| Crystal | Space group | System | Functional | Mean separation ⟨d⟩ between tellurium and its 4 closest neighbors [Å] |
|---|---|---|---|---|
| Zn4S2TeSe | P2221 | 2 + 2 superlattice | DFT-HSE06 | 2.610 |